Calculated properties

In2GaAs2P5 in R3m
functional: vdW-DF2
density of states within about 0.2 eV of the Fermi level: 0.093 states/eV per atom

Ag3In3SnSb (silver indium tin antimonide) in Pmm2, under uniaxial strain of -1.2% in the [010] direction
functional: PBEsol
remark: doubtful
energy relative to the unstrained cell: 0.917 meV/atom